DFT results

crystal, symmetry, system, method, result
Hg₄ZnSe₅, "I4̄m2, #119", -, PET-MAD-S 1.6 (machine-learned potential), heat of formation -0.37 eV/atom
CoTiO2Br2, -, "sheet, +1% uniaxial strain in its plane, at right angles to a shortest lattice vector", DFT (PBEsol), density of states N(E) averaged over approximately EF ± 0.2 eV 0.433 states/eV per atom; spin polarization near the Fermi level -77.45 %; largest local magnetic moment (spin contribution) 2.392 μ_B; energy relative to the unstrained structure 0.820 meV atom⁻¹; uniaxial stress as force per unit width (positive for tension) 1.200 N/m